DFT results

In-Ga-Zn oxide (amorphous, 1:4:1 metal atomic ratio), H atom (neighbours Ga at 1.56 Å (which has 3 O); nearest O at 2.56 and 2.59 Å) at an O vacancy holding one H (charge -1; as H on metal; the missing O was bonded to 1 In and 2 Ga; nearest metals Ga at 1.4 Å, In at 1.9 Å, Ga at 2.1 Å, In at 3.4 Å and Ga at 3.5 Å) by LAK on r2SCAN geometries (remark: such values missed their lab check, which had only other elements; a learned potential made the glass; metals trap two of the electrons, and in HSE06 such forms are almost never as stable as charge +1) -> ²H C_Q 0.077 MHz, quadrupolar asymmetry parameter ηQ 0.06